Computed values

With ωB97X-D3(BJ), we obtain for the product complex of the gas-phase ligand exchange Ir(acac)(CO)2 + BCl3 → IrCl(CO)2 + BCl2OC(CH3)(CHC(CH3)(O)) (singlet; acac: acetylacetonate) an interatomic distance R(Ir-O) for the bond cleaved during the reaction of 3.46 Å, a Mayer bond order (MBO) of the Ir–O bond cleaved during the reaction of 0.00, an interatomic distance R(B-Cl) for the bond cleaved during the reaction of 4.11 Å, a Mayer bond order (MBO) of the B–Cl bond cleaved during the reaction of 0.00, a separation of the iridium and chlorine atoms between which the reaction forms a bond of 2.33 Å and an Ir-Cl Mayer bond order (bond formed by the reaction) of 0.71.
With HISS, we obtain for a twofold-coordinated N with a dangling bond (bonded to two Si) near Si$_{3}$N$_{4}$/GaN interfaces on polar GaN faces (4.8 Å into the amorphous Si3N4 from interface 2, the N face, (000-1), of GaN against Si3N4, total charge 0, reaction: N• + H2 → N-H + H) (remark: one path at one site in one model; not checked against measurements) an activation barrier in the forward direction of 0.17 eV, a reverse barrier of 0.68 eV and a reaction energy ΔE$_{r}$ (E$_{FS}$ − E$_{IS}$) of -0.51 eV.
With G0W0@r2SCAN + r2SCAN relaxation energies, we obtain for a H atom occupying a N lattice site in Al$_{7}$N$_{8}$Sc (Cm) (an ordered alloy, on the 4b site with 3 Al + 1 Sc neighbours at a mean 1.91 Å) (remark: the host's gap may be too narrow; not converged with the cell's size; not checked against measurements) a transition level ε(1+/2+) measured from the VBM of 3.22 eV, a transition level ε(0/1+) measured from the VBM of 3.31 eV, a transition level ε(1-/0) measured from the VBM of 4.54 eV and a transition level ε(2-/1-) measured from the VBM of 5.13 eV.
Calculations on a C atom (bonded to H, 2 C and Ru; C-C 1.42 to 1.47 Å, C-Ru 2.17 Å) of intact adsorbed Ru(EtCp)2 on clean (110) surface of tungsten (coverage 0.88 per nm²) with PBEsol ΔSCF on r2SCAN+rVV10 geometries (remark: its lab check passed, but had no case like this; partly dissociated, with a bond stretched by over 18%) yield a C 1s core-level binding energy (CLBE, Fermi-level reference, aligned to one measured peak) of 284.32 eV.
With RPBE//r2SCAN+rVV10, we obtain for the reaction Ge-H* + AlMe2(OiPr) → Ge-AlMe(OiPr)* + CH4 (ligand exchange on a hydrogen-ended surface) on Ge(100)-(2×1) with H-Ge-Ge-H surface dimers (1.28 nm² cell) (remark: not checked against measurements) a precursor-state adsorption energy before reaction (negative = bound) of 0.38 eV, an energy of reaction between isolated reactants and isolated products of -0.57 eV, an E$_{rxn}$ with the gaseous product still adsorbed, relative to the separated reactants of -0.36 eV and a ΔE$_{des}$ of the gaseous product of -0.22 eV.
Calculations on C36 NbZn$_{2}$ (P6$_{3}$/mmc) (r2SCAN structure) with r2SCAN yield a ρ₀λ product along a (constant mean free path approximation) of 31.8 ×10⁻¹⁶ Ω m², a ρ₀λ product along c (constant mean free path approximation) of 30.0 ×10⁻¹⁶ Ω m² and a resistivity × mean free path (constant MFP, based on direction-averaged conductivity) of 31.2 ×10⁻¹⁶ Ω m².
With HSE06 on r2SCAN geometries, we obtain for an O atom (bonded to 2 In, 1 Ga and 1 Zn; 3.96 Å from the defect) at interstitial H (charge -1; as a hydroxyl; nearest metals Zn at 2.5 Å, In at 2.7 Å, In at 2.7 Å, Zn at 3.1 Å and In at 3.3 Å) in a-InGaZnO$_{4}$ (low density, 5.24 g/cc) (remark: such values missed their lab check; a learned potential made the glass; it may ionize in a larger cell; metals trap two of the electrons, and in HSE06 such forms are almost never as stable as charge +1; includes a lasting rearrangement of the glass) a ¹⁷O quadrupolar coupling constant C_Q of -1.84 MHz.
With scalar-relativistic PBE0, we obtain for a single gas-phase pair of neutral Zn and Cd atoms (lowest electronic state found, head-on collision, by centre-of-mass energy) (remark: not checked against measurements) a minimum approach distance at an energy of 1000 eV of 0.623 Å and a minimum approach distance at an energy of 3000 eV of 0.4512 Å.
Calculations on a single N adatom on clean tetragonal W$_{2}$N(001) (β-Mo$_{2}$N structure) with rev-vdW-DF2 (remark: the same calculation in r2SCAN+rVV10 missed its lab check on barriers; the adatom is metastable, as it's lower once it enters or rearranges the surface; the surface is metastable, as it has a lower form) yield a hopping diffusion barrier E$_{hop}$ along the lowest-barrier direction of 0.742 eV and a hopping diffusion barrier along the second easiest direction of 1.120 eV.
With DD-RSH-CAM, we obtain for interstitial Cu in cubic Y2O3 (Ia-3) (remark: a lower state may be missing; the carriers may be the host's own; less sure for a partly filled d or f shell; a charge may not be stable; the host's gap may be too wide; this method missed its lab check) a transition level ε(2+/3+) measured from the VBM of 0.88 eV and a transition level ε(2+/3+) measured down from the CBM of 6.20 eV.
Calculations on cleavage of the ClO$_{2}$–O bond in gas-phase ClO$_{3}$ with ωB97M-V//ωB97X-D3(BJ) (remark: not checked against measurements) yield an energy required to break the bond at T = 0 K of 1.51 eV.
Calculations on a Sn atom occupying a B lattice site in boron nitride (F$\bar{4}$3m) (charge +1) with HSE06 (remark: from a small supercell, whose images affect the defect strongly) yield a Sn–N distance to the 4 nearest N neighbors of 1.87 Å and a Sn–N stretching force constant for the 4 nearest N neighbors of 30.8 eV/Å².
With PBEsol, we obtain for a N atom occupying an O lattice site in bixbyite indium sesquioxide (Ia$\bar{3}$) (charge +3, 2 unpaired electrons, N relaxed off the site) (remark: rough, as an atom is too loosely held to be harmonic) a longitudinal spring constant between nitrogen and its nearest oxygen atom among the neighbors of its relaxed and initial positions of 48.2 eV/Å², a longitudinal spring constant between nitrogen and its nearest indium atom among the neighbors of its relaxed and initial positions of 4.2 eV/Å², a spring constant for stretching between nitrogen and the 2nd closest indium atom adjacent to it or to its initial position of 0.2 eV/Å², a N–In bond-stretching force constant (3rd closest In atom among the neighbours of N and of its original site) of 0.1 eV/Å² and a longitudinal spring constant between nitrogen and its 4th nearest indium atom among the neighbors of its relaxed and initial positions of 0.0 eV/Å².
Calculations on a surface O atom (bonded to 4 Mg, and to Zr of the adsorbate; 0.4 Å above the adsorbate-free surface's top heavy atom) beside intact adsorbed Zr(NEtMe)4 on MgO(100) (clean surface) (coverage 0.71 per nm²) with r2SCAN+rVV10 yield a length of the shortest oxygen–magnesium bond of 2.15 Å, a d$_{max}$(O–Mg) of 2.23 Å and a distance from surface O to the bonded Zr atom of the adsorbate of 2.28 Å.
With r2SCAN+rVV10, we obtain for a T-phase (P42/nmc) ZrO$_{2}$ (100) film with 8 layers of metal ions and vacuum on both sides (indexed on a 3.6 × 3.6 × 5.2 Å cell, 2×1 cell, bare) (remark: this method missed its lab check; the film left that phase as it relaxed, and what it became depends on the search) a surface relaxation of the metal-layer spacing d_1,2 compared with the bulk crystal (first layer outermost, mean of both surfaces) of -35.0 %, a surface relaxation of the metal-layer spacing d_2,3 compared with the bulk crystal (first layer outermost, mean of both surfaces) of 37.8 %, a surface relaxation of the metal-layer spacing d_3,4 compared with the bulk crystal (first layer outermost, mean of both surfaces) of -26.0 % and a surface relaxation of the metal-layer spacing d_4,5 compared with the bulk crystal (first layer outermost, mean of both surfaces) of 31.0 %.
Calculations on the etch step CF4(g) → CF3 (on 3 Mo) + F (on 3 Mo) (CF4 breaking its C-F bond) on adsorbate-free Mo(110) (1.12 nm² cell) with transition-state theory on r2SCAN+rVV10 (remark: not checked against measurements) yield a log10 of the rate per vacant site in s⁻¹ for barrier crossing from the gas phase, 1 Torr and 25 °C of -13.0, a log10 of the rate per vacant site in s⁻¹ for barrier crossing from the gas phase, 1 Torr and 250 °C of -5.8, a log10 of the rate per vacant site in s⁻¹ for barrier crossing from the gas phase, 1 Torr and 600 °C of -1.8, a log10 of the surface reaction rate constant in s⁻¹ at 25 °C, from the adsorbed state of -6.1 and a log10 of the surface reaction rate constant in s⁻¹ at 250 °C, from the adsorbed state of 2.1.
Calculations on an inhibitor layer of thiophene (bound by thiophene → C4H3S* + ½ H2) on bare copper(111) (1.48 nm² cell) with r2SCAN+rVV10 (remark: this method missed its lab check on layers' densities and losses; the full layer is unfavourable at 200 °C and 100 Pa) yield a θ$_{sat}$, until sites run out or further molecules gain over 0.5 eV less than the first of 4.7 molecules per nm².
Calculations on O interstitial in amorphous Ga-Zn-O (Ga:Zn = 5:1) (at a site where it rests at charge 0 as a peroxide ion, with O bonded to Ga at 1.90 Å, Ga at 2.23 Å, Zn at 2.36 Å, and O bonded to Ga at 1.96 Å, Ga at 2.08 Å) with HSE06 (remark: a learned potential made the glass; not checked against measurements, and a related check on crystals missed; the RPA puts such levels lower in energy; one site in one model) yield a transition level ε(2-/0) measured down from the CBM of 1.82 eV.
With r2SCAN-D4//ωB97X-D3(BJ), we obtain for electron-impact ion-pair formation from gas-phase MoCl$_{4}$(NH$_{2}$) producing MoCl$_{4}$⁻ and NH$_{2}$⁺ (remark: not checked against measurements) a 0 K thermochemical limit for the reaction of 10.78 eV.
With HSE06 on r2SCAN geometries, we obtain for an O atom (bonded to 2 In and 1 Ga; to 2 In and 2 Ga without the defect; 2.93 Å from the defect) at an O vacancy (charge 0; the missing O was bonded to 4 Ga; nearest metals Ga at 1.3 Å, Ga at 1.6 Å, Ga at 2.3 Å, Ga at 2.3 Å and Ga at 3.4 Å) in a-In-Ga-O (cation ratio In:Ga = 1:5) (remark: such values missed their lab check; a learned potential made the glass) a ¹⁷O quadrupolar coupling constant C_Q of 3.38 MHz.
With HSE06-D3//r2SCAN+rVV10, we obtain for AlMe3 adsorbed on bare tetragonal SrTiO3(001), TiO2-ended (coverage 0.83 per nm², intact) (remark: not checked against measurements; the real surface's reconstruction is left out; at best metastable, as a reacted form is lower in r2SCAN+rVV10) an energy of adsorption from one-half of an isolated hexamethyldialuminum molecule of -2.16 eV.
Calculations on the EI fragmentation of gaseous Ge(CF$_{3}$) to Ge⁺ (Ge(CF$_{3}$) + e⁻ → Ge⁺ + CF$_{3}$ + 2e⁻) with r2SCAN-D4//ωB97X-D3(BJ) (remark: not checked against measurements) yield a 0 K thermochemical limit for the reaction of 10.41 eV.
Calculations on a C atom (in C4H10AlO; bonded to 3 H and C; one of 2 alike) of reacted AlMe2(OiPr) (split into C4H10AlO (on O) and CH3 (on Si)) on amorphous SiO2 with 4.1 OH per nm² (coverage 0.69 per nm²) with HSE06 ΔSCF on r2SCAN+rVV10 geometries (remark: its lab check passed, but had no case like this; one small patch, and a learned potential made the glass; the surface is metastable, as it has a lower form; other products may be lower) yield a binding energy E$_{b}$ of the carbon 1s level with respect to the vacuum level of the surface without adsorbates (calibrated to one measured line) of 290.34 eV.
With rev-vdW-DF2//r2SCAN+rVV10, we obtain for an inhibitor layer of benzaldehyde (bound by benzaldehyde + H* → C7H7O*) on amorphous Si3N4 with 4.3 NH2 and 4.3 NH per nm² (1.16 nm² cell) (remark: r2SCAN+rVV10 missed its lab check on layers' densities and losses; one patch of a glass that a learned potential made; the slab has a lower form; this layer may not form) a reaction energy per additional molecule on increasing the coverage from 0 to 0.9 nm⁻² of -0.89 eV, a reaction energy per additional molecule on increasing the coverage from 0.9 to 1.7 nm⁻² of -0.78 eV, a reaction energy per additional molecule on increasing the coverage from 1.7 to 2.6 nm⁻² of -0.69 eV, a reaction energy per additional molecule on increasing the coverage from 2.6 to 3.4 nm⁻² of -0.75 eV, a reaction energy per additional molecule on increasing the coverage from 3.4 to 4.3 nm⁻² of -0.70 eV and a reaction energy per additional molecule on increasing the coverage from 4.3 to 5.2 nm⁻² of 1.05 eV.
Calculations on substitutional Zn in elemental silicon-I (charge -2, no free-carrier scattering, 1e20 defects/cm³) with r2SCAN + T-matrix and Boltzmann transport (remark: this method missed its lab check on dopants that give free carriers) yield a κ$_{L}$ at 200 K of 136 W m-1 K-1, a κ$_{L}$ at 400 K of 68.5 W m-1 K-1 and a κ$_{L}$ at 600 K of 47.0 W m-1 K-1.
Calculations on the cleavage of the Sc–O bond by H$_{2}$O$_{2}$ (O–O bond retained) in water for the Sc(OH)$_{2}$(H$_{2}$O)-OSc(OH)$_{2}$(H$_{2}$O) cluster model of Sc$_{2}$O$_{3}$ (3 further explicit waters, etchant at 1 mol/L, a path on which the metal first binds the new group) with ωB97M-V/SMD//B3LYP-D4 (remark: this method missed its lab check; includes the metal's uptake of water; the metal may hold too few waters; forms with a further bridge, which can be much lower, were left out) yield a reactant-complex free energy at 25 °C, referenced to the free reactants of -61.3 kJ mol⁻¹, a relative Gibbs energy of TS1 (Sc-O formation, 25 °C, separated reactants taken as zero) of -38.7 kJ mol⁻¹, a G(first intermediate) − G(separated reactants) at 25 °C (intermediate with the bond intact and a new non-water group on the metal) of -64.0 kJ mol⁻¹, a Gibbs free energy change from the isolated reactants to the second transition state (hydrogen transfer) at 25 °C of -57.0 kJ mol⁻¹, a Gibbs energy of the 2nd intermediate with respect to the infinitely separated reactants at 25 °C (bond retained, new group other than water coordinated to the metal) of -82.2 kJ mol⁻¹ and a Gibbs energy ΔG of the Sc–O bond-breaking transition state TS3 at 25 °C referenced to infinitely separated reactants of -33.3 kJ mol⁻¹.
With r2SCAN, we obtain for Fe substituting for Ru at the unstable stacking fault for [001] slip on the (110) plane of ruthenium monoaluminide (Pm$\bar{3}$m) (remark: not checked against measurements; the reference site may not be converged; this method probably overstates the magnetism; the straight path's top, though a path that relaxes sideways is lower) a ΔE$_{seg}$ (site adjacent to the fault plane, nearest position, negative = segregation favored) of 0.250 eV and a segregation energy at the lowest-energy site near the fault (negative = bound) of -0.072 eV.
Calculations on an O atom (bonded to 2 In and 1 Ga; 3.04 Å from the defect) at an O vacancy holding one H (charge -1; as H on metal; the missing O was bonded to 4 In; nearest metals In at 1.9 Å, In at 2.0 Å, In at 2.3 Å, In at 2.3 Å and Ga at 3.5 Å) in amorphous In-Ga-Zn oxide (In:Ga:Zn = 3:1:2) with HSE06 on r2SCAN geometries (remark: such values missed their lab check; a learned potential made the glass; metals trap two of the electrons, and in HSE06 such forms are almost never as stable as charge +1) yield a ¹⁷O quadrupolar coupling constant C_Q of 4.61 MHz.
Calculations on a C atom (bonded to 2 H, O and C) of intact adsorbed EtOH on Ir(111) with a quarter monolayer of O adsorbed at fcc hollows in a (2×2) pattern (coverage 0.98 per nm²) with PBEsol ΔSCF on r2SCAN+rVV10 geometries yield a C 1s core-level binding energy (CLBE, Fermi-level reference, aligned to one measured peak) of 285.99 eV.
Calculations on Si dangling-bond defect of the N_2O≡Si type near the interface of Si$_{2}$N$_{2}$O on Si(001) (3.4 Å into the amorphous Si2N2O from interface 2, total charge 0, reaction: Si• + H2 → Si-H + H) with LC-ωPBE (remark: one path at one site in one model; the released atom ends up bonded, not free; an end point may not be fully relaxed; not checked against measurements) yield an activation barrier in the forward direction of 0.85 eV.
With r2SCAN, we obtain for an In atom (bonded to 6 O; 3.85 Å from the defect) at an O vacancy (charge +2; the missing O was bonded to 3 In and 1 Ga; nearest metals In at 2.0 Å, In at 2.4 Å, In at 2.7 Å, Ga at 2.9 Å and In at 3.2 Å) in amorphous In-Ga-Zn oxide (In:Ga:Zn = 4:2:3) (remark: such values missed their lab check, which had only other elements; a learned potential made the glass) a C_Q(¹¹⁵In) of -159 MHz and a η (EFG) of 0.70.
Calculations on monoclinic (P21/c) HfO2 with In on 6.25% of the cation sites and Ta on 6.25% of the cation sites (stress-free, one quasi-random Hf28In2Ta2O64 cell) with LDA (remark: not checked against measurements) yield a mean optical dielectric constant of 5.04.